At the r2SCAN level, CaAlSiH (P3m1) shows an Al–H nearest-neighbor distance of 1.73 Å, a Ca–H nearest-neighbor distance of 2.42 Å and an Al–Si nearest-neighbor distance of 2.44 Å.

According to r2SCAN+rVV10, NaLuCl₄ (Pbcn) has a Lu–Cl nearest-neighbor distance of 2.50 Å and a Na–Cl nearest-neighbor distance of 2.75 Å.

At the r2SCAN+U level, K4CoO4 (P42/nmc) shows a Co–O nearest-neighbor distance of 1.81 Å and a K–O nearest-neighbor distance of 2.73 Å.

At the r2SCAN level, Ca₂ZrSi₄O₁₂ (P2₁/m) shows a Si–O nearest-neighbor distance of 1.58 Å, a Zr–O nearest-neighbor distance of 2.06 Å and a Ca–O nearest-neighbor distance of 2.32 Å.

At the r2SCAN+rVV10 level, Na₂CdSnS₄ (I-4) shows a Sn–S nearest-neighbor distance of 2.40 Å, a Cd–S nearest-neighbor distance of 2.53 Å and a Na–S nearest-neighbor distance of 2.71 Å.

At the r2SCAN level, Zr3O3N2 (Cm) shows a Zr–N nearest-neighbor distance of 2.04 Å and a Zr–O nearest-neighbor distance of 2.04 Å.

At the r2SCAN+rVV10 level, I-Cu₂WSe₄ shows a W–Se nearest-neighbor distance of 2.36 Å and a Cu–Se nearest-neighbor distance of 2.41 Å.

According to r2SCAN, BaPb₂IF₅ (P4/nmm) has a Pb–F nearest-neighbor distance of 2.29 Å, a Ba–F nearest-neighbor distance of 2.78 Å and a Pb–I nearest-neighbor distance of 3.61 Å.

According to r2SCAN, Sr₂LaCu₂GaO₇ (Ima2) has a Ga–O nearest-neighbor distance of 1.83 Å, a Cu–O nearest-neighbor distance of 1.95 Å, a Sr–O nearest-neighbor distance of 2.47 Å and a La–O nearest-neighbor distance of 2.49 Å.

At the r2SCAN level, Zn2SnGeP4 (I-4) shows a Ge–P nearest-neighbor distance of 2.34 Å, a Zn–P nearest-neighbor distance of 2.36 Å and a Sn–P nearest-neighbor distance of 2.51 Å.

According to r2SCAN+U, Sr2Mn2SnO8 (C2/m) has a Mn–O nearest-neighbor distance of 1.87 Å, a Sn–O nearest-neighbor distance of 2.06 Å and a Sr–O nearest-neighbor distance of 2.40 Å.

According to r2SCAN+rVV10, UIBr3 (C2/m) has a U–Br nearest-neighbor distance of 2.65 Å and a U–I nearest-neighbor distance of 3.03 Å.

According to r2SCAN, Ba₃Sc₂O₅S (P4/mmm) has a Sc–O nearest-neighbor distance of 1.98 Å, a Ba–O nearest-neighbor distance of 2.69 Å and a Ba–S nearest-neighbor distance of 3.41 Å.

According to r2SCAN, Ag₂ZnF₅ (Cc) has a Zn–F nearest-neighbor distance of 1.94 Å and an Ag–F nearest-neighbor distance of 2.08 Å.

At the r2SCAN+rVV10 level, FrAuCl3 (I4/mmm) shows an Au–Cl nearest-neighbor distance of 2.31 Å and a Fr–Cl nearest-neighbor distance of 3.72 Å.

At the r2SCAN+rVV10 level, UO₂(OH)₂ (Cmce) shows an O–H nearest-neighbor distance of 0.98 Å and a U–O nearest-neighbor distance of 1.79 Å.

At the r2SCAN+rVV10 level, BaCaZnAs₂ (Cmc2₁) shows a Zn–As nearest-neighbor distance of 2.55 Å, a Ca–As nearest-neighbor distance of 2.91 Å and a Ba–As nearest-neighbor distance of 3.26 Å.

At the r2SCAN+U level, ZnMn(SeO₄)₂ (I-4m2) shows a Se–O nearest-neighbor distance of 1.65 Å, a Zn–O nearest-neighbor distance of 2.20 Å and a Mn–O nearest-neighbor distance of 2.21 Å.

According to r2SCAN, Sr5Au2O8 (I4/mmm) has an Au–O nearest-neighbor distance of 2.03 Å and a Sr–O nearest-neighbor distance of 2.53 Å.

At the r2SCAN level, Cu2OF2 (Ibam) shows a Cu–O nearest-neighbor distance of 1.92 Å and a Cu–F nearest-neighbor distance of 1.95 Å.

At the r2SCAN+rVV10 level, Li₂B₂O₄(OH)₄ (P2₁/c) shows a H–O nearest-neighbor distance of 0.98 Å, a B–O nearest-neighbor distance of 1.44 Å, an O–O nearest-neighbor distance of 1.48 Å and a Li–O nearest-neighbor distance of 1.96 Å.

At the r2SCAN level, Mg₂BN₂Br (C2/c) shows a B–N nearest-neighbor distance of 1.34 Å, a Mg–N nearest-neighbor distance of 2.07 Å and a Mg–Br nearest-neighbor distance of 2.72 Å.

At the r2SCAN level, Cu₂GeO₃ (Imm2) shows a Ge–O nearest-neighbor distance of 1.75 Å and a Cu–O nearest-neighbor distance of 1.94 Å.

According to r2SCAN, TbAsSe (Pnma) has an As–As nearest-neighbor distance of 2.56 Å and a Tb–Se nearest-neighbor distance of 2.89 Å.